crystal; space group; case; functional; result
lithium hafnate (Li₂HfO₃); #12; -; DFT (LDA); computed smallest direct gap 4.564 eV
thortveitite (scandium disilicate); -; +1% biaxial strain in the (001) plane; PET-OMAD-S (machine-learned potential); "energy relative to the unstrained cell 1.556 meV/atom; mean in-plane stress, positive in tension 2.162 GPa"